DFT results

Formula  Space group  Case  Method  Remark  Result
BaMo$_{0.5}$W$_{0.5}$O$_{4}$  I4$_{1}$/a, No. 88  random solid solution  DFT-HSE06  -  computed band gap 5.68 eV
In7AlP8  F-43m  Sn on In's site, site 4a at 0 0 0  DD-RSH-CAM  -  (1+/0) defect level above the top of the valence band 1.73 eV; (1+/0) defect level below the bottom of the conduction band 0.01 eV
ScVO$_{4}$ (scandium vanadate)  Cmcm, No. 63  O$_\text{i}$  r2SCAN with HSE06 band edges  -  number of unpaired electrons in the +2 charge state 0.00; number of unpaired electrons in the +1 charge state 1; number of unpaired electrons in the 0 charge state 0.00; number of unpaired electrons in the -2 charge state 0.00
Ag$_{2}$SeO$_{3}$ (silver selenite)  P2$_{1}$/c, No. 14  Cl$_\text{O}$, site 4e at 0.27 0.53 0.31, in equilibrium with the phases into which the crystal would decompose  r2SCAN with HSE06 band edges  -  formation energy at the VBM for charge state +1 -0.25 eV; formation energy at the VBM for charge state 0 1.44 eV; formation energy at the VBM for charge state -1 3.59 eV
Co$_{3}$IrSe$_{4}$Th$_{8}$  R$\bar{3}$m, No. 166  neutral V$_\text{Th}$, site 18h at 0.16 0.84 0.1, Th-rich  r2SCAN+rVV10  -  formation energy before relaxation 3.78 eV; total moment difference (final − initial) 0.0 Bohr magnetons
CoF$_{8}$Y$_{2}$  C2/m, No. 12  (001) surface, outermost layer F, subsurface 2 F, from the bulk band edges  r2SCAN+U  -  valence band maximum below the vacuum level 7.02 eV
BBaO$_{4}$Sb  Pnma, No. 62  V$_\text{O}$, site 4c at 0.41 0.25 0.58  r2SCAN with HSE06 band edges  further charges may be stable  (2+/0) defect level above the top of the valence band 2.45 eV; (2+/0) defect level below the bottom of the conduction band 2.38 eV
FeAl$_{3}$ (iron trialuminide)  P4$_{2}$/mnm, No. 136  (101) surface, outermost layer Al, subsurface Al and Al, from the bulk band edges  DFT-r2SCAN  -  valence band maximum below the vacuum level 4.05 eV
Ba$_{2}$HfMgSe$_{5}$  Cmc2$_{1}$, No. 36  (100) surface, outermost layer Ba2HfMgSe5, subsurface Ba2HfMgSe5, from the bulk band edges  r2SCAN+rVV10  -  valence band maximum below the vacuum level 4.93 eV
ordered W$_{0.75}$Mo$_{0.25}$S$_{2}$  P$\bar{6}$m2, No. 187  -  r2SCAN+rVV10  -  closest Mo–S contact distance 2.40 angstrom; closest W–S contact distance 2.41 angstrom
CaF$_{6}$SrV  P$\bar{3}$1c, No. 163  (10$\bar{1}$0) surface, outermost layer VF$_{2}$ (out of CaVF$_{2}$), subsurface 2 F, Ca (out of CaVF$_{2}$) and 2 F, from the bulk band edges  r2SCAN+U  -  valence band maximum below the vacuum level 3.36 eV
triclinic bismuth tantalate  -  (01$\bar{1}$) surface, outermost layer O, subsurface O and TaO, from the bulk band edges  DFT-r2SCAN  -  valence band maximum below the vacuum level 6.98 eV
Lu5GaS9  P-1  S vacancy, site 2i at 0.09 0.98 0.81, in the growth that favours it most  r2SCAN with HSE06 band edges  further charges may be stable  formation energy (E$_{F}$ = E$_{g}$/2) 2.66 eV
rooseveltite (bismuth arsenate)  -  Mo$_\text{As}$  r2SCAN with HSE06 band edges  -  number of unpaired electrons in the +1 charge state 0.00; number of unpaired electrons in the -1 charge state 0.00; number of unpaired electrons in the -2 charge state 1; number of unpaired electrons in the -3 charge state 0.00
Sr3RuO6  R-3  (11-20) surface, ending in SrO (out of SrO2) over SrO2 and 2 O  DFT-r2SCAN  -  WF 3.89 eV
o-hafnia  Pca2$_{1}$, No. 29  Sc$_\text{Hf}$-Al$_\text{Hf}$ pair  DFT-r2SCAN  -  metastable (1−/2−) defect level above the top of the valence band 0.62 eV